Calculated properties

Task: estimate the HSE06 result for Al1 N3 Sc2 [I4/mmm] (under uniaxial strain of +2.25% in the [001] direction).
Answer: lattice constant a 3.093 Å, lattice constant c 13.28 Å, density 4.153 g/cm³, mean distance to the nearest neighbour 2.125 Å, shortest distance from Al to its first shell of neighbours 2.108 Å and longest distance from Al to its first shell of neighbours 2.187 Å